Computed values

| Formula | Space group | Case | Theory | Result | lab value |
|---|---|---|---|---|---|
| In2Ga4P3Sb3 | Pmm2 | Mg_{Ga} (next to 4 Sb), 1 in 8 | PET-MAD-S 1.6 (machine-learned potential) | energy of substitution 0.2 eV | - |
| monteponite (cadmium(II) oxide) | - | (001) surface plane, 11.6 Å film | MACE-MPA-0 (machine-learned potential) | surface energy per unit area 0.5 J/m2 | CdO (Fm-3m): mean surface energy 0.5 J/m² (rough surface enthalpy from heat of dissolution of powder, heat of solution calorimetry) |
| GaAlN2 | P3m1 | O_{N} (next to 3 Al and 1 Ga), 1 in 18 | DFT (PBEsol) | a 3.149 Å; c-axis length 5.145 Å; average of the 4 shortest interatomic distances from the doping site 2.004 Å; volume change per atom 1.160 % | - |
| InCu3O2 | R-3m | Zn_{In}, 1 in 4 | DFT (PBE) | energy of substitution 0.5 eV | - |